DFT results

Hf5Ga2Sb (I4/mcm, tetragonal), 121Sb Mössbauer resonance by DFT (r2SCAN) → chemical isomer shift of antimony with respect to InSb 2.63 mm/s, signed quadrupole coupling constant (QCC) of Sb -1.49 mm/s, main component V_zz of the EFG tensor at Sb 3.40 ×10²¹ V/m², electric field gradient asymmetry η at the antimony nucleus 0.00
LaY2In2 (Cmcm, orthorhombic) by DFT (r2SCAN) → occupation n_5d per La atom 2.2, occupied La 5d band center relative to the Fermi level -1.50 eV, occupation n_4f per La atom 0.1, occupied La 4f band center relative to the Fermi level -0.90 eV, occupation n_4d per Y atom 2.0, occupied Y 4d band center relative to the Fermi level -1.31 eV
Y5Bi (Cmmm, orthorhombic) by DFT (r2SCAN) → magnetic moment on the bismuth atom -0.04 Bohr magnetons
LaZrAs2 (R-3m) by DFT (r2SCAN) → La 5d projected DOS at the Fermi level (states/eV per La atom) 0.39, La 4f projected DOS at the Fermi level (states/eV per La atom) 0.13, Zr 4d projected DOS at the Fermi level (states/eV per Zr atom) 0.93, As 4s projected DOS at the Fermi level (states/eV per As atom) 0.005, As 4p projected DOS at the Fermi level (states/eV per As atom) 0.11
Y9Mg4Ru (P63/mmc, hexagonal) by DFT (r2SCAN) → magnetization M 0.1 Bohr magnetons per atom
SrMnSbF (P4/nmm, tetragonal) by r2SCAN + SOC → MAE per unit volume 0.65 MJ/m³, MAE 0.36 meV per magnetic atom
Ca2Ag2F7 (C2/m, monoclinic) by DFT (r2SCAN) → hole eff. mass (20° from c) 6.2 m_0, m*_h,b 13 m_0, m*_h (15° off [101]) 37 m_0
TlBaSeBr (R-3m, rhombohedral) by r2SCAN+rVV10 → effective mass of holes in the a–b plane 2.7 m_0, hole effective mass along [001] 7.5 m_0
BiTiSe2 (P2/c, monoclinic) by DFT (r2SCAN) → occupation n_6s per Bi atom 1.9, occupied Bi 6s band center relative to the Fermi level -10.98 eV, occupation n_6p per Bi atom 2.8, occupied Bi 6p band center relative to the Fermi level -2.87 eV, occupation n_3d per Ti atom 2.8, occupied Ti 3d band center relative to the Fermi level -2.81 eV
Sc4AuC3 (P63/mmc) by DFT (r2SCAN) → hyperbolic bandwidth 0.00 eV, average interband contribution to Im(ε) in the 800–2500 nm range 21
CsPtTeO6 (P312, trigonal) by DFT (r2SCAN) → nearest-neighbour bond length d(Te–O) 1.95 angstrom, nearest-neighbour bond length d(Pt–O) 1.98 angstrom, nearest-neighbour bond length d(Cs–O) 3.06 angstrom
Na2CdGeF8 (Cmmm, orthorhombic) by DFT (r2SCAN) → electron effective mass along [100] 0.57 m_0, conduction-band effective mass along c 0.60 m_0, conduction-band effective mass along b 0.72 m_0
Na2CuGaF7 (C2/c) by DFT (r2SCAN) → energy above the convex hull 10 meV atom⁻¹, cohesive energy 4.04 eV atom⁻¹, D_calc 3.85 g/cm^3
(C6H8N4)Cl2 (C2/m) by r2SCAN + SOC → valence-band spin splitting 0.00 meV, coefficient α of the SOC-induced valence-band spin splitting 0.00 eV Å, CB spin splitting 0.00 meV, conduction-band spin-splitting coefficient α 0.00 eV Å
GdYCu2O2S2 (P4mm, tetragonal) by r2SCAN shifted to the HSE06 gap → refractive index for 589 nm light polarised normal to the c axis 2.69, refractive index n_c at 589 nm 2.55
Ba4RuRe2O12 (R-3m, rhombohedral) by DFT (r2SCAN) → avg. Bader charge (Ba) 1.63 e, avg. Bader charge (Ru) 1.50 e, avg. Bader charge (Re) 2.94 e, avg. Bader charge (O) -1.16 e